DFT results

BaLaBiNiO6 (P1)
functional: r²SCAN+U
elastic constant (C45): -2.5 GPa
elastic constant (C46): 2.6 GPa
elastic constant (C56): -1.2 GPa

Ag2HgAuF8 (P-1)
functional: DFT-r2SCAN
site moments (Ag): 0.31 μB

Ti3Mn8Al (P3m1)
functional: DFT-r2SCAN
formation energy: -0.13 eV per atom

K2Cu3RuF12 (R-3m)
functional: r²SCAN+U
formation energy: -2.20 eV per atom

Ca3Zn4Si2 (C2/m)
functional: DFT-r2SCAN
absorption of a small sphere in water (400 to 700 nm): 25 μm²/μm³
absorption of a small sphere in water (700 to 1350 nm): 4.8 μm²/μm³

TlAcCl4 (Pnma)
functional: r²SCAN+rVV10
field gradient Vzz (Tl): 3.35 ×10²¹ V/m²
field gradient's asymmetry (Tl): 0.86
field gradient Vzz (Ac): -6.77 ×10²¹ V/m²
field gradient's asymmetry (Ac): 0.31

Cu2GeTeSe2 (Imm2)
functional: DFT-r2SCAN
volume: 23.2 Å³ per atom

Mg4NF5 (C2/m)
functional: DFT-r2SCAN
bulk modulus: 71 GPa

Rb2NaMgF6 (Fm-3m)
functional: DFT-r2SCAN
interband ε2 (0.5 eV): 2.7
interband ε2 (0.75 eV): 0.89
interband ε2 (1 eV): 0.32
interband ε2 (1.25 eV): 0.11
interband ε2 (1.5 eV): 0.63
interband ε2 (2 eV): 0.02

SrPtGe2 (Cmcm)
functional: DFT-r2SCAN
electrons per atom (filled shells, Pt 5d): 9.0
band centre from the Fermi level (filled shells, Pt 5d): -3.91 eV
electrons per atom (filled shells, Ge 4s): 1.5
band centre from the Fermi level (filled shells, Ge 4s): -8.74 eV
electrons per atom (filled shells, Ge 4p): 3.0
band centre from the Fermi level (filled shells, Ge 4p): -3.16 eV

Sc4Hf3Zr (C2/m)
functional: DFT-r2SCAN
net spin moment (with spin-orbit coupling): 0.99 μB per formula unit

Ga2SeO6 (P42/mnm)
functional: r²SCAN shifted to the HSE06 gap
refractive index at long wavelengths: 2.00
electronic permittivity: 4.00
refractive index at 589 nm: 2.05
birefringence at long wavelengths: 0.068
birefringence at 589 nm: 0.055
onset of direct absorption at 1 per μm: 3.12 eV

La5Cu2Au3Al15 (I4mm)
functional: DFT-r2SCAN
reflectance (450 nm): 55 %
reflectance (550 nm): 57 %
reflectance (633 nm): 60 %
reflectance (650 nm): 60 %

LaMgNi2Zn2 (P-3m1)
functional: DFT-r2SCAN
interband ε2 (3 eV): 11
interband ε2 (5 eV): 5.6

MnPt2Sn4 (R-3m)
functional: DFT-r2SCAN
magnetic moment: 0.00 μB per atom

AgCrHfS4 (Imma)
functional: DFT-r2SCAN
field gradient Vzz (Hf): -10.0 ×10²¹ V/m²
field gradient's asymmetry (Hf): 0.37
quadrupole coupling size (Hf): 817 MHz
highest NQR line (Hf): 173 MHz

MnFe3Ni6 (P21/m)
functional: DFT-r2SCAN
magnetisation: 1.72 T
spin polarisation at Fermi level: -47 %

Rb2GaNpBr6 (P21/c)
functional: r²SCAN+U
other spins edge below the valence band top: 0.67 eV
other spins edge above the conduction band bottom: 0.68 eV

NH4SbCl6 (C2/c)
functional: r²SCAN+rVV10
electron effective mass: 2.50 electron masses

Na2Mg3F8 (C2/m)
functional: DFT-r2SCAN
electron density of states mass: 0.58 m_e
effective density of conduction states at 300 K: 1.1e+19 per cm³
distance to the next conduction band: 4.27 eV
hole mass: 11 m_e
hole density of states mass: 18 m_e
effective density of valence states at 300 K: 2e+21 per cm³

ZrCo2Pd (P4/mmm)
functional: r²SCAN + SOC
magnetic anisotropy constant: 1.56 MJ/m³
magnetic anisotropy energy: 0.28 meV per magnetic atom
magnetic anisotropy field: 11 T
magnetic hardness parameter: 3.81
bound on the energy product: 27 kJ/m³
spin magnetisation: 0.37 T

C11H15NO7S2V (P-1)
functional: DFT-HSE06
calculated band gap: 3.59 eV

Bi3Se3S (P21/m)
functional: r²SCAN+rVV10
formation energy: -0.32 eV per atom

LaMg4Ga2 (Cmmm)
functional: DFT-r2SCAN
bulk modulus: 52 GPa

BaLaFe2O6 (P4/mmm)
functional: r²SCAN+U
formation energy: -2.52 eV per atom

Na3Er(PO4)2 (C2/m)
functional: DFT-r2SCAN
electron effective mass: 0.50 electron masses

CrMnPtGa (F-43m)
functional: DFT-r2SCAN
unscreened plasma energy of free electrons: 5.02 eV
lowest plasmon: 15.03 eV
sunlight absorbed by an opaque piece: 51 %
daylight through a 10 nm film: 30 %
mean interband ε2 from 800 to 2500 nm: 11

Rb3TmY2Se6 (C2/m)
functional: r²SCAN+rVV10 shifted to the HSE06 gap
refractive index at long wavelengths: 2.25
electronic permittivity: 5.06
refractive index at 589 nm: 2.38
birefringence at long wavelengths: 0.095
birefringence at 589 nm: 0.130
Abbe number: 12

C9H6S2 (P-1)
functional: r²SCAN+rVV10
mean Bader basin volume (C): 10.5 Å³
mean Bader basin volume (H): 6.4 Å³
mean Bader basin volume (S): 28.0 Å³

CrIr8 (I4/mmm)
functional: DFT-r2SCAN
sizes of spin moments (with spin-orbit coupling, Cr): 2.06 μB
sizes of spin moments (with spin-orbit coupling, Ir): 0.17 μB
net spin moment (with spin-orbit coupling): 0.76 μB per formula unit

Bi3CoO7 (Ama2)
functional: r²SCAN+U
elastic constant (C11): 248 GPa
elastic constant (C12): 81.0 GPa
elastic constant (C13): 80.9 GPa
elastic constant (C22): 195 GPa
elastic constant (C23): 70.7 GPa
elastic constant (C33): 217 GPa

CsRbCuF4 (Cmcm)
functional: r²SCAN+U
magnetic moment: 0.00 μB per atom